Relaxed structures from a DFT study of interstitial H in amorphous Sn-Zn oxide (Sn:Zn = 1:1)

They can include metastable forms and reference structures, such as a clean host or a free molecule. Learned potentials proposed many of the starting structures, and made any amorphous part.

A periodic cell (HO93Sn31Zn31, charge +1), relaxed in r2SCAN:
156
Lattice="12.4206 0 0 0 12.4206 0 0 0 12.4206" pbc="T T T"
O 3.302 2.111 0.093
Zn 11.7 6.47 0.083
Zn 5.256 8.216 0.222
Zn 11.9 9.627 0.191
Zn 6.512 11.114 0.165
O 11.286 11.546 0.16
O 1.116 4.185 0.305
Sn 2.671 5.562 0.256
Zn 8.431 8.485 0.365
O 8.467 10.601 0.398
O 4.603 6.291 0.469
Zn 2.74 11.149 0.489
O 3.231 9.056 0.558
O 11.241 2.239 1.133
Sn 12.354 0.487 1.217
Sn 5.446 4.662 1.338
O 11.281 5.171 1.366
O 8.188 5.316 1.481
O 8.34 1.071 1.634
O 6.73 8.266 1.562
O 1.86 6.687 1.726
O 1.294 11.476 1.717
Zn 9.345 2.634 1.813
O 9.606 7.584 1.837
O 3.343 4.322 1.872
Zn 6.442 1.201 1.98
Sn 0.039 3.66 1.951
O 3.811 0.233 2.104
O 1.213 1.957 2.127
O 5.309 2.769 2.148
O 11.78 9.35 2.111
O 6.451 11.374 2.084
Sn 3.266 2.164 2.187
Zn 8.611 11.651 2.279
Sn 2.778 8.383 2.406
Sn 9.83 5.691 2.602
Zn 7.054 6.728 2.781
O 11.464 12.295 2.959
O 5.856 5.277 3.133
Zn 6.946 9.457 3.121
O 9.963 3.736 3.232
O 3.817 9.991 3.328
Sn 0.277 10.699 3.292
Zn 2.615 5.542 3.371
Sn 10.486 8.502 3.389
O 8.937 9.889 3.368
Sn 4.957 11.672 3.433
O 0.724 4.46 3.574
O 3.779 7.151 3.552
O 11.282 6.674 3.793
O 1.497 9.066 3.836
O 5.685 1.038 4.088
Zn 5.751 3.571 4.081
O 8.507 5.918 4.195
O 2.868 2.247 4.309
O 8.784 12.324 4.323
O 6.773 7.91 4.444
O 7.465 2.895 4.499
O 6.344 10.692 4.549
Zn 10.559 0.624 4.565
O 11.328 9.872 4.676
O 1.371 11.615 4.729
Zn 1.234 1.125 4.823
Sn 8.94 4.07 5.03
Zn 4.911 7.566 4.971
Zn 7.413 1.037 5.131
O 11.867 1.842 5.105
Sn 0.035 5.567 5.178
Sn 2.795 10.153 5.165
O 2.139 5.543 5.287
Sn 9.164 10.509 5.327
Zn 4.351 1.391 5.502
O 9.473 8.28 5.504
O 4.074 11.749 5.477
O 4.519 3.898 5.572
O 10.775 4.605 5.679
Sn 7.797 7.085 5.971
Sn 2.46 3.659 6.052
Zn 12.344 9.107 6.118
O 4.412 9.173 6.106
O 10.404 11.81 6.255
O 9.272 2.641 6.496
O 5.772 6.603 6.53
O 12.244 7.149 6.463
Sn 5.79 10.784 6.476
O 1.856 1.725 6.681
O 0.557 4.055 6.665
O 8.25 5.209 6.678
O 1.694 9.5 6.675
O 7.765 10.154 6.665
O 6.643 0.229 6.817
Sn 11.347 2.853 6.768
Sn 5.142 4.838 7.272
Zn 10.386 7.717 7.25
O 4.394 1.561 7.441
O 6.492 3.408 7.637
O 3.268 4.193 7.843
O 11.21 9.594 7.76
Sn 11.55 11.623 7.843
Zn 1.149 7.304 7.889
O 8.307 7.736 7.925
Zn 4.425 8.256 7.929
O 11.312 1.264 8.05
O 3.054 6.978 7.968
Sn 8.459 3.749 8.135
Sn 2.702 0.723 8.167
O 5.788 9.709 8.347
O 3.637 11.382 8.346
Sn 6.187 1.446 8.4
O 10.487 3.902 8.451
Zn 7.819 9.522 8.505
Zn 2.067 10.083 8.487
O 1.034 11.864 8.539
O 8.128 1.906 8.963
O 10.673 6.882 9.02
O 0.921 5.681 9.122
O 5.042 5.578 9.192
Zn 9.84 1.104 9.275
O 0.878 8.675 9.331
Sn 2.96 5.552 9.381
Zn 8.709 6.842 9.614
Sn 11.555 5.08 9.652
Zn 11.394 8.689 9.724
O 8.002 4.87 9.786
O 3.445 9.156 9.798
O 8.308 10.923 9.755
H 7.526 11.514 9.821
O 11.053 11.654 9.768
O 5.873 12.344 9.759
O 2.751 1.54 9.977
O 5.48 2.49 10.039
Sn 4.794 10.62 9.978
Zn 5.952 4.345 10.298
O 12.249 3.28 10.483
Zn 0.424 11.905 10.632
O 2.989 4.269 10.959
O 2.677 6.776 11.055
Sn 1.94 8.622 11.104
O 9.529 0.825 11.177
Sn 4.593 1.172 11.238
O 10.354 9.272 11.224
Sn 1.667 2.718 11.291
O 10.492 5.456 11.3
Sn 9.725 11.184 11.321
O 8.137 7.05 11.452
O 5.833 9.7 11.468
O 3.872 11.741 11.466
Zn 10.815 2.506 11.584
O 1.271 10.447 11.563
O 0.636 1.045 11.795
Sn 8.46 5.094 11.902
Zn 7.941 1.58 12.009
O 0.263 7.914 11.999
O 6.503 4.28 12.123
O 9.067 3.197 12.215
O 6.232 0.775 12.373

A periodic cell (HO93Sn31Zn31, charge +1), relaxed in HSE06:
156
Lattice="12.4206 0 0 0 12.4206 0 0 0 12.4206" pbc="T T T"
O 3.307 2.119 0.093
Zn 11.699 6.459 0.068
O 11.313 11.568 0.131
Sn 2.668 5.573 0.249
Zn 5.248 8.227 0.219
Zn 11.912 9.627 0.186
Zn 6.519 11.118 0.163
O 1.118 4.2 0.297
Zn 8.425 8.47 0.381
O 8.475 10.608 0.395
O 4.589 6.281 0.46
Zn 2.725 11.123 0.462
O 3.231 9.048 0.571
O 11.253 2.245 1.146
Sn 12.367 0.496 1.218
Sn 5.418 4.659 1.324
O 11.289 5.177 1.379
O 8.233 5.329 1.478
O 6.727 8.264 1.558
O 8.32 1.093 1.65
O 1.885 6.694 1.722
O 1.295 11.482 1.704
Zn 9.346 2.652 1.806
Sn 0.053 3.669 1.933
O 3.335 4.323 1.857
O 9.602 7.587 1.871
Zn 6.412 1.202 1.974
O 3.829 0.256 2.129
O 1.223 1.974 2.105
O 5.292 2.782 2.146
O 11.775 9.361 2.108
O 6.447 11.369 2.09
Sn 3.265 2.169 2.189
Zn 8.578 11.665 2.3
Sn 2.797 8.382 2.411
Sn 9.847 5.694 2.619
Zn 7.076 6.719 2.776
O 11.491 12.293 2.951
O 5.865 5.275 3.096
Zn 6.95 9.445 3.131
O 9.941 3.747 3.242
O 3.826 10.001 3.332
Sn 0.29 10.696 3.277
Zn 2.606 5.551 3.363
Sn 10.498 8.51 3.392
O 8.946 9.885 3.387
Sn 4.963 11.675 3.441
O 0.699 4.468 3.559
O 3.774 7.16 3.569
O 11.277 6.681 3.808
O 1.517 9.079 3.812
O 5.688 1.032 4.092
Zn 5.753 3.593 4.079
O 8.518 5.914 4.208
O 2.858 2.259 4.305
O 8.787 12.31 4.34
O 7.454 2.914 4.542
O 6.787 7.898 4.453
Zn 10.579 0.587 4.569
O 6.335 10.686 4.551
O 11.352 9.858 4.66
O 1.387 11.608 4.702
Zn 1.241 1.116 4.838
Sn 8.943 4.072 5.035
Zn 4.923 7.564 4.987
Zn 7.413 1.039 5.134
O 11.868 1.818 5.128
Sn 0.032 5.55 5.177
Sn 2.804 10.16 5.154
O 2.122 5.516 5.275
Sn 9.16 10.495 5.331
Zn 4.348 1.391 5.51
O 9.468 8.287 5.516
O 4.082 11.742 5.482
O 4.512 3.878 5.584
O 10.784 4.587 5.668
Sn 2.458 3.654 6.05
Sn 7.804 7.066 5.97
Zn 12.362 9.094 6.111
O 4.412 9.181 6.107
O 10.423 11.763 6.247
O 9.277 2.651 6.496
O 5.799 6.542 6.496
O 12.251 7.134 6.454
Sn 5.793 10.79 6.468
O 0.554 4.03 6.65
O 1.887 1.723 6.682
O 8.288 5.209 6.686
O 1.708 9.521 6.659
O 7.763 10.183 6.665
O 6.617 0.233 6.823
Sn 11.341 2.845 6.764
Zn 10.39 7.718 7.248
Sn 5.135 4.825 7.274
O 4.391 1.558 7.46
O 6.489 3.418 7.657
O 3.257 4.207 7.83
O 11.238 9.596 7.759
Sn 11.544 11.623 7.845
Zn 1.139 7.273 7.897
O 8.292 7.735 7.916
O 11.279 1.252 8.029
O 3.049 6.971 7.982
Zn 4.354 8.319 7.951
Sn 8.462 3.741 8.128
Sn 2.698 0.74 8.186
O 5.765 9.752 8.338
Sn 6.177 1.447 8.406
O 10.49 3.897 8.445
O 3.599 11.401 8.382
Zn 7.79 9.526 8.496
Zn 2.029 10.11 8.486
O 1.01 11.889 8.531
O 8.116 1.903 8.939
O 10.68 6.869 9.015
O 0.92 5.66 9.134
O 5.03 5.551 9.187
Zn 9.809 1.075 9.265
O 0.883 8.666 9.324
Sn 2.961 5.544 9.38
Sn 11.554 5.062 9.645
Zn 8.71 6.813 9.595
Zn 11.394 8.686 9.711
O 8.018 4.851 9.787
O 3.442 9.17 9.796
O 8.303 10.907 9.776
H 7.529 11.5 9.836
O 11.03 11.658 9.755
O 5.863 12.351 9.76
O 2.746 1.562 9.981
Sn 4.777 10.644 9.978
O 5.483 2.482 10.051
Zn 5.975 4.336 10.294
O 12.254 3.28 10.491
Zn 0.388 11.91 10.656
O 2.97 4.28 10.961
O 2.678 6.777 11.047
Sn 1.933 8.61 11.083
O 9.523 0.817 11.176
Sn 4.59 1.179 11.245
O 10.383 9.293 11.224
Sn 1.67 2.726 11.297
O 10.505 5.437 11.29
Sn 9.729 11.184 11.327
O 8.168 7.038 11.447
O 5.809 9.72 11.46
O 1.276 10.431 11.538
O 3.865 11.76 11.46
Zn 10.817 2.506 11.595
O 0.647 1.058 11.805
Sn 8.471 5.095 11.909
Zn 7.949 1.569 12.03
O 0.28 7.904 12.002
O 6.51 4.315 12.135
O 9.066 3.202 12.215
O 6.222 0.778 12.371

A periodic cell (O93Sn31Zn31), relaxed in r2SCAN:
155
Lattice="12.4206 0 0 0 12.4206 0 0 0 12.4206" pbc="T T T"
O 3.291 2.131 0.107
Zn 11.682 6.547 0.118
Zn 6.535 11.178 0.138
O 1.125 4.211 0.33
Sn 2.68 5.584 0.294
Zn 5.301 8.264 0.251
Zn 8.533 8.527 0.327
Zn 11.923 9.676 0.253
O 11.203 11.539 0.316
O 8.457 10.658 0.365
O 4.613 6.307 0.503
O 3.292 9.066 0.613
Zn 2.799 11.19 0.59
O 11.247 2.267 1.112
Sn 12.333 0.505 1.244
Sn 5.459 4.675 1.36
O 11.305 5.223 1.403
O 8.216 5.297 1.49
O 8.369 1.099 1.621
O 6.771 8.293 1.581
Zn 9.364 2.687 1.752
O 1.869 6.7 1.769
O 1.285 11.503 1.756
O 3.343 4.339 1.916
O 9.613 7.593 1.878
Zn 6.469 1.234 1.95
Sn 0.03 3.68 1.957
O 3.793 0.24 2.117
O 1.208 1.978 2.139
O 6.455 11.432 2.073
Sn 3.257 2.183 2.203
O 5.308 2.779 2.167
O 11.801 9.347 2.169
Zn 8.651 11.674 2.237
Sn 2.8 8.389 2.445
Sn 9.834 5.694 2.634
Zn 7.079 6.756 2.801
O 11.504 12.353 3.04
O 5.88 5.299 3.147
Zn 6.975 9.489 3.128
O 9.943 3.734 3.252
Sn 0.283 10.723 3.332
Zn 2.576 5.547 3.425
Sn 10.491 8.507 3.434
O 8.963 9.933 3.366
O 3.839 10.002 3.357
Sn 4.972 11.694 3.435
O 0.693 4.451 3.613
O 3.757 7.15 3.626
O 11.275 6.673 3.846
O 1.517 9.091 3.864
O 5.676 1.062 4.102
Zn 5.722 3.611 4.123
O 8.509 5.937 4.218
O 2.845 2.255 4.329
O 8.782 12.361 4.351
O 6.787 7.941 4.467
Zn 10.547 0.644 4.628
O 7.431 2.932 4.558
O 6.346 10.72 4.552
O 11.335 9.894 4.706
O 1.39 11.632 4.766
Zn 1.201 1.138 4.869
Zn 4.928 7.612 4.997
Sn 8.922 4.092 5.067
Zn 7.396 1.062 5.156
Sn 12.41 5.55 5.241
Sn 2.806 10.168 5.197
O 11.837 1.826 5.254
O 2.076 5.545 5.344
Sn 9.182 10.542 5.332
Zn 4.309 1.399 5.473
O 9.48 8.312 5.511
O 4.081 11.768 5.492
O 4.46 3.994 5.582
O 10.753 4.561 5.726
Sn 7.801 7.151 6.026
Sn 2.418 3.675 6.12
O 4.429 9.209 6.146
Zn 12.337 9.13 6.156
O 10.406 11.798 6.32
O 12.22 7.158 6.506
Sn 5.801 10.823 6.494
O 9.212 2.665 6.572
O 5.773 6.673 6.576
O 7.759 10.176 6.634
O 1.811 1.756 6.713
O 8.264 5.272 6.716
O 1.703 9.479 6.694
O 0.506 4.044 6.762
O 6.626 0.281 6.86
Sn 11.285 2.813 6.915
Sn 5.1 4.917 7.291
Zn 10.377 7.758 7.312
O 4.332 1.622 7.399
O 6.453 3.491 7.618
O 11.209 9.583 7.782
O 3.247 4.233 7.89
Zn 1.143 7.358 7.918
O 3.057 7.024 7.993
O 8.313 7.853 7.962
Zn 4.449 8.306 7.982
Sn 11.466 11.613 7.996
Sn 2.686 0.734 8.167
O 11.036 1.188 8.232
Sn 8.425 3.799 8.18
O 3.608 11.389 8.345
Sn 6.086 1.547 8.401
O 5.838 9.794 8.379
O 10.458 3.954 8.504
Zn 7.942 9.755 8.527
Zn 2.051 10.112 8.497
O 1.024 11.92 8.49
Zn 9.282 0.667 9.116
O 7.965 2.009 9.054
O 10.662 6.935 9.082
O 5.026 5.648 9.219
O 0.914 5.751 9.165
Sn 2.947 5.606 9.419
O 0.889 8.729 9.384
O 8.715 11.186 9.51
Zn 8.681 6.931 9.644
Sn 11.547 5.134 9.69
O 5.686 0.067 9.752
O 7.976 4.935 9.804
Zn 11.391 8.798 9.803
O 3.477 9.187 9.822
O 2.691 1.515 9.998
O 5.341 2.606 10.021
Sn 4.813 10.672 9.994
O 11.38 11.282 9.959
Zn 5.93 4.411 10.332
O 12.275 3.323 10.47
Zn 0.653 11.949 10.627
O 2.98 4.306 10.983
O 9.614 0.812 11.099
O 2.686 6.814 11.101
Sn 1.973 8.668 11.146
Sn 4.588 1.206 11.232
Sn 1.659 2.751 11.308
O 10.501 5.51 11.346
Sn 9.781 11.169 11.297
Zn 10.836 2.377 11.447
O 10.284 9.188 11.375
O 8.108 7.056 11.484
O 5.871 9.738 11.46
O 3.894 11.76 11.529
O 1.343 10.483 11.661
O 0.604 1.074 11.809
Sn 8.477 5.1 11.907
Zn 8.013 1.549 11.96
O 6.511 4.295 12.144
O 0.297 7.973 12.062
O 9.1 3.195 12.155
O 6.26 0.836 12.344

A periodic cell (HO93Sn31Zn31, charge -1), relaxed in r2SCAN:
156
Lattice="12.4206 0 0 0 12.4206 0 0 0 12.4206" pbc="T T T"
O 3.239 2.067 0.076
Zn 6.563 11.131 0.063
Zn 11.348 6.951 0.174
O 11.192 11.506 0.231
Sn 2.68 5.592 0.273
O 1.19 4.157 0.372
O 4.687 6.275 0.429
Zn 12.349 9.957 0.354
Zn 8.474 8.54 0.552
O 3.036 9.191 0.568
O 8.506 10.594 0.582
Zn 2.808 11.235 0.586
O 11.153 2.274 1.091
Sn 12.254 0.529 1.218
O 11.361 5.269 1.212
O 8.334 1.287 1.408
Sn 5.456 4.63 1.355
O 8.426 4.866 1.395
O 9.861 7.553 1.624
O 1.171 11.431 1.621
Zn 6.427 1.275 1.668
Zn 9.26 2.878 1.714
O 1.978 6.728 1.772
O 6.892 8.224 1.846
Sn 12.373 3.681 1.904
O 3.387 4.346 1.869
O 6.42 11.663 1.967
O 1.153 1.959 2.095
O 5.26 2.716 2.111
O 3.687 0.223 2.168
Sn 3.202 2.174 2.168
O 11.815 9.449 2.154
Zn 8.512 11.879 2.251
Sn 2.931 8.443 2.388
Sn 9.911 5.648 2.504
O 11.555 12.358 3.034
O 5.925 5.172 3.149
Zn 7 6.727 3.139
O 10.139 3.763 3.293
Zn 2.731 5.589 3.346
Sn 10.595 8.472 3.323
O 3.935 10.044 3.329
Zn 7.144 9.378 3.436
Sn 0.314 10.743 3.381
Sn 5.023 11.762 3.407
O 0.739 4.453 3.503
O 3.936 7.19 3.537
O 11.367 6.677 3.713
O 1.616 9.126 3.799
O 9.064 9.656 3.826
O 8.729 0.115 4.038
O 8.623 5.983 3.994
Zn 5.733 3.434 4.123
O 5.608 1.155 4.18
O 2.797 2.293 4.288
Zn 10.436 0.725 4.489
O 7.526 2.998 4.535
O 6.409 10.782 4.516
O 1.463 11.697 4.709
Zn 1.066 1.192 4.821
O 6.814 7.885 4.789
O 11.488 9.645 4.751
Zn 7.424 1.057 5.04
Sn 8.945 4.255 5.043
O 11.737 1.96 5.135
Sn 0.127 5.571 5.073
Zn 4.896 7.582 5.083
O 2.205 5.55 5.208
Sn 2.851 10.187 5.163
Zn 4.18 1.333 5.478
O 4.134 11.745 5.505
O 4.501 4.003 5.572
O 10.74 4.929 5.805
Sn 9.623 10.061 5.843
Sn 2.47 3.672 6.019
O 9.514 7.969 6.003
O 10.575 11.84 5.988
O 4.447 9.218 6.12
Zn 12.392 9.039 6.33
O 12.381 7.084 6.427
Sn 5.888 10.811 6.458
O 1.786 1.773 6.638
O 9.273 2.844 6.551
O 0.547 4.106 6.558
Sn 7.641 7.411 6.594
O 1.755 9.53 6.671
O 6.675 0.266 6.823
O 8.267 5.425 6.755
O 5.615 6.745 6.781
O 7.795 9.939 6.754
Sn 11.33 2.934 6.864
Zn 10.488 6.595 7.021
Sn 5.057 4.901 7.329
O 4.251 1.59 7.382
O 6.459 3.505 7.548
O 10.997 9.815 7.542
O 3.192 4.221 7.849
Sn 11.242 11.924 7.928
O 2.977 6.996 8.007
Zn 1.074 7.282 7.999
Zn 4.325 8.327 7.971
H 9.369 12.041 7.976
Sn 2.549 0.754 8.16
O 11.395 1.481 8.199
Sn 8.415 3.829 8.2
Sn 6.026 1.562 8.316
O 5.697 9.875 8.342
O 10.446 4.119 8.479
O 7.871 7.837 8.546
Zn 1.908 10.177 8.491
O 3.42 11.416 8.47
O 0.857 11.961 8.459
O 10.734 6.95 8.912
Zn 7.669 9.71 8.858
O 7.897 2.001 9.019
O 0.866 5.671 9.178
Zn 8.773 0.349 9.253
O 4.945 5.607 9.261
O 0.8 8.755 9.317
Sn 2.896 5.574 9.421
Zn 11.265 8.993 9.474
O 5.566 0.075 9.639
O 7.826 4.891 9.805
Sn 11.476 5.206 9.798
O 3.459 9.129 9.813
O 5.243 2.623 9.918
O 11.204 11.141 9.866
O 2.607 1.544 9.986
Sn 4.735 10.662 10.012
Zn 8.992 7.386 10.086
O 8.123 11.071 10.06
Zn 5.895 4.373 10.328
Zn 0.454 11.979 10.512
O 12.207 3.439 10.561
O 9.598 0.671 11.028
O 2.968 4.293 10.989
O 9.931 8.973 11.023
Sn 4.55 1.213 11.142
O 2.564 6.808 11.095
Sn 1.93 8.702 11.118
Zn 10.834 2.227 11.299
Sn 1.607 2.763 11.315
O 10.239 5.905 11.257
Sn 9.705 11.018 11.351
O 5.867 9.645 11.454
O 1.4 10.613 11.455
O 3.969 11.758 11.576
O 0.44 1.109 11.731
O 7.749 7.045 11.748
Zn 8.038 1.616 11.813
O 9.173 3.199 11.763
Sn 8.386 5.034 11.803
O 6.284 0.833 12.135
O 0.221 8.172 12.072
O 6.476 4.165 12.15
Zn 5.9 7.863 12.376

A periodic cell (HO93Sn31Zn31, charge -1), relaxed in HSE06:
156
Lattice="12.4206 0 0 0 12.4206 0 0 0 12.4206" pbc="T T T"
O 3.245 2.075 0.069
Zn 6.571 11.13 0.055
Zn 11.362 6.933 0.177
O 11.204 11.516 0.213
Sn 2.678 5.603 0.265
O 1.19 4.172 0.359
O 4.675 6.27 0.418
Zn 12.353 9.956 0.351
Zn 8.489 8.538 0.574
O 3.018 9.185 0.578
O 8.516 10.602 0.567
Zn 2.804 11.222 0.571
O 11.17 2.275 1.11
Sn 12.264 0.53 1.214
O 11.373 5.269 1.244
Sn 5.428 4.631 1.341
O 8.303 1.325 1.413
O 8.459 4.908 1.388
O 9.884 7.556 1.645
O 1.174 11.443 1.618
Zn 6.393 1.276 1.658
Zn 9.264 2.907 1.69
O 1.993 6.733 1.766
Sn 12.396 3.681 1.884
O 3.375 4.348 1.851
O 6.91 8.221 1.851
O 6.411 11.668 1.962
O 1.168 1.97 2.066
O 5.24 2.731 2.108
O 3.702 0.235 2.172
Sn 3.203 2.17 2.165
O 11.824 9.465 2.158
Zn 8.488 11.923 2.236
Sn 2.929 8.447 2.392
Sn 9.928 5.652 2.527
O 11.58 12.358 3.026
O 5.918 5.179 3.116
Zn 7.018 6.715 3.138
O 10.101 3.77 3.309
Zn 2.728 5.598 3.337
Sn 10.623 8.479 3.322
O 3.928 10.056 3.327
Sn 0.329 10.749 3.375
Sn 5.026 11.759 3.404
O 0.7 4.445 3.501
O 3.921 7.207 3.546
Zn 7.17 9.357 3.467
O 11.362 6.686 3.736
O 1.627 9.142 3.788
O 9.087 9.617 3.866
O 8.723 0.137 4.023
O 8.632 5.977 4.003
Zn 5.725 3.462 4.118
O 5.601 1.143 4.168
O 2.795 2.3 4.281
Zn 10.446 0.689 4.49
O 6.395 10.768 4.51
O 7.497 3.024 4.588
O 11.506 9.643 4.744
O 1.473 11.692 4.699
Zn 1.071 1.187 4.837
O 6.822 7.863 4.812
Zn 7.417 1.068 5.03
Sn 8.944 4.253 5.042
Sn 0.119 5.55 5.077
Zn 4.901 7.582 5.092
O 11.735 1.936 5.151
O 2.186 5.521 5.191
Sn 2.861 10.194 5.156
Zn 4.183 1.327 5.482
O 4.142 11.736 5.503
O 4.489 3.989 5.588
O 10.74 4.921 5.804
Sn 9.634 10.028 5.868
Sn 2.466 3.667 6.017
O 10.563 11.806 5.995
O 9.496 7.962 6.053
O 4.449 9.223 6.115
Zn 12.416 9.023 6.31
O 12.393 7.066 6.425
Sn 5.896 10.816 6.447
O 9.277 2.856 6.548
O 0.539 4.08 6.542
O 1.816 1.771 6.638
Sn 7.633 7.372 6.607
O 1.77 9.543 6.659
O 6.648 0.27 6.822
O 8.272 5.411 6.762
O 5.619 6.704 6.775
O 7.804 9.976 6.75
Sn 11.32 2.924 6.854
Zn 10.498 6.585 7.024
Sn 5.043 4.884 7.337
O 4.251 1.586 7.394
O 11.024 9.811 7.538
O 6.449 3.511 7.579
O 3.174 4.236 7.838
Sn 11.242 11.92 7.921
O 2.973 6.994 8.029
Zn 1.065 7.258 8.017
Zn 4.294 8.352 7.97
H 9.382 12.017 7.976
Sn 2.55 0.765 8.172
O 11.384 1.47 8.169
Sn 8.414 3.82 8.195
Sn 6.019 1.558 8.321
O 5.68 9.904 8.328
O 10.444 4.1 8.48
O 7.851 7.843 8.537
Zn 1.886 10.194 8.483
O 3.398 11.433 8.493
O 0.85 11.98 8.453
Zn 7.653 9.73 8.831
O 10.732 6.923 8.919
O 7.894 1.992 8.988
O 0.861 5.655 9.197
Zn 8.78 0.35 9.255
O 4.931 5.577 9.261
O 0.803 8.753 9.316
Sn 2.893 5.569 9.423
Zn 11.272 9 9.469
O 5.557 0.076 9.64
O 7.85 4.866 9.814
Sn 11.47 5.185 9.791
O 3.452 9.144 9.817
O 5.251 2.609 9.93
O 11.199 11.16 9.856
O 2.601 1.567 9.982
Sn 4.721 10.673 10.005
Zn 8.994 7.396 10.075
O 8.137 11.067 10.057
Zn 5.918 4.359 10.323
Zn 0.444 11.982 10.52
O 12.209 3.436 10.57
O 9.593 0.673 11.036
O 2.95 4.303 10.99
O 9.944 8.988 11.002
Sn 4.544 1.211 11.14
O 2.56 6.811 11.091
Sn 1.924 8.699 11.109
Zn 10.828 2.233 11.315
Sn 1.609 2.767 11.319
O 10.264 5.877 11.262
Sn 9.71 11.02 11.342
O 5.845 9.658 11.446
O 1.395 10.6 11.445
O 3.952 11.769 11.557
O 0.453 1.118 11.742
O 7.772 7.049 11.741
Zn 8.037 1.612 11.828
O 9.171 3.206 11.796
Sn 8.4 5.045 11.809
O 6.269 0.836 12.129
O 0.229 8.167 12.072
O 6.487 4.202 12.164
Zn 5.915 7.862 12.365

A periodic cell (O93Sn31Zn31), relaxed in r2SCAN:
155
Lattice="12.4206 0 0 0 12.4206 0 0 0 12.4206" pbc="T T T"
O 3.274 2.073 0.087
Zn 6.503 11.155 0.11
Zn 11.396 6.934 0.186
O 11.193 11.52 0.201
Sn 2.686 5.6 0.286
Zn 12.333 9.976 0.328
O 1.196 4.16 0.363
O 4.685 6.293 0.441
Zn 8.518 8.594 0.502
O 8.497 10.657 0.452
O 3.032 9.188 0.583
Zn 2.82 11.239 0.587
O 11.158 2.29 1.097
Sn 12.246 0.535 1.219
O 11.396 5.282 1.237
O 8.347 1.314 1.431
Sn 5.447 4.642 1.363
O 8.466 4.87 1.405
O 9.884 7.572 1.605
O 1.178 11.455 1.615
Zn 6.445 1.301 1.71
Zn 9.26 2.904 1.756
O 1.948 6.729 1.775
O 6.922 8.247 1.812
Sn 12.397 3.684 1.904
O 3.377 4.354 1.887
O 6.439 11.663 1.989
O 1.159 1.963 2.103
O 5.26 2.734 2.136
O 11.851 9.457 2.146
O 3.692 0.225 2.173
Sn 3.209 2.176 2.18
Zn 8.533 11.898 2.208
Sn 2.905 8.435 2.403
Sn 9.939 5.669 2.515
O 5.934 5.2 3.147
Zn 7.029 6.741 3.106
O 11.554 12.367 3.052
O 10.171 3.779 3.318
Sn 10.609 8.495 3.3
O 3.913 10.046 3.335
Zn 2.692 5.58 3.373
Zn 7.121 9.382 3.42
Sn 0.34 10.763 3.363
Sn 5.018 11.76 3.41
O 0.732 4.433 3.529
O 3.883 7.18 3.568
O 11.379 6.707 3.732
O 1.595 9.13 3.824
O 9.049 9.637 3.796
O 8.741 0.059 4.032
O 8.634 5.996 3.988
Zn 5.748 3.478 4.137
O 5.633 1.144 4.168
O 2.797 2.282 4.311
O 7.539 2.994 4.509
O 6.385 10.771 4.514
Zn 10.423 0.637 4.56
O 1.451 11.693 4.736
O 6.796 7.867 4.761
O 11.448 9.743 4.751
Zn 1.113 1.188 4.86
Zn 7.444 1.043 5.024
Sn 8.941 4.27 5.035
Sn 0.097 5.534 5.099
Zn 4.887 7.58 5.082
Sn 2.855 10.191 5.176
O 11.735 1.781 5.305
O 2.168 5.525 5.252
Zn 4.233 1.365 5.478
O 4.126 11.762 5.519
O 4.491 4.003 5.58
O 10.717 4.938 5.831
Sn 9.567 10.022 5.812
O 9.514 7.963 5.99
Sn 2.455 3.663 6.054
O 4.442 9.22 6.134
Zn 0.001 8.979 6.222
O 10.21 11.867 6.27
O 12.387 7.062 6.437
O 9.246 2.866 6.549
Sn 5.867 10.814 6.457
O 0.494 4.022 6.577
Sn 7.619 7.443 6.581
O 1.821 1.766 6.69
O 8.258 5.453 6.749
O 1.737 9.553 6.676
O 7.737 9.851 6.67
O 6.721 0.243 6.821
O 5.605 6.754 6.794
Sn 11.262 2.867 6.932
Zn 10.48 6.609 7.023
Sn 5.053 4.896 7.338
O 4.338 1.593 7.386
O 11.07 9.74 7.519
O 6.462 3.512 7.553
O 3.188 4.214 7.871
Sn 11.43 11.733 7.888
O 2.995 7.005 8.019
Zn 1.098 7.298 7.993
Zn 4.398 8.288 7.985
Sn 2.669 0.76 8.168
O 10.985 1.263 8.241
Sn 8.393 3.902 8.195
Sn 6.114 1.53 8.338
O 5.741 9.877 8.347
O 0.941 12.012 8.427
O 10.453 4.05 8.517
O 7.874 7.881 8.528
Zn 1.987 10.146 8.495
O 3.478 11.402 8.476
Zn 7.756 9.787 8.753
O 10.715 6.921 8.915
O 7.964 2.054 8.991
Zn 9.229 0.685 9.125
O 0.871 5.683 9.168
O 4.949 5.606 9.268
O 0.83 8.768 9.319
Sn 2.899 5.584 9.432
Zn 11.297 8.916 9.507
O 8.572 11.279 9.528
O 5.626 0.058 9.668
O 7.836 4.952 9.812
Sn 11.493 5.195 9.8
O 3.491 9.124 9.834
O 11.31 11.172 9.837
O 5.307 2.603 9.93
O 2.652 1.512 10.009
Sn 4.781 10.648 10.016
Zn 8.951 7.38 10.061
Zn 5.898 4.378 10.344
O 12.253 3.414 10.523
Zn 0.529 12.02 10.528
O 9.878 9.035 10.939
O 2.996 4.298 10.996
O 9.656 0.733 11.065
O 2.542 6.807 11.107
Sn 1.946 8.712 11.13
Sn 4.593 1.207 11.161
Sn 9.726 11.089 11.237
Sn 1.652 2.763 11.323
O 10.281 5.893 11.273
Zn 10.868 2.296 11.38
O 5.973 9.664 11.416
O 1.438 10.63 11.458
O 4.042 11.738 11.611
O 9.175 3.22 11.749
O 7.783 7.06 11.748
O 0.481 1.125 11.754
Zn 8.06 1.626 11.824
Sn 8.405 5.054 11.815
O 0.183 8.209 12.015
O 6.312 0.849 12.172
O 6.49 4.196 12.165
Zn 5.945 7.868 12.382
